A neutral Pb atom on Si's site in clean Si(001)-(2×1) surface, ε_xx = ε_yy = +1.5% (2.44 nm² cell) was studied in HSE06-D3(BJ)//r2SCAN+rVV10 (remark: r2SCAN+rVV10 missed its lab check; includes a rearrangement of the surface), where its segregation energy from the ninth atomic layer to the third atomic layer (under a dimer row) (negative if favourable) equals -0.01 eV.
A neutral S atom on Si's site in clean Si(001)-2×1, strained by −3.0% in its plane (2.22 nm² cell) was studied in r2SCAN+rVV10 (remark: this method missed its lab check; its electronic state is in doubt; may include the trapping of the dopant's carrier), where its segregation energy from the ninth atomic layer to the third atomic layer (under a dimer row) (negative if favourable) equals -1.34 eV and its segregation energy from the ninth atomic layer to the sixth atomic layer (negative if favourable) equals -0.12 eV.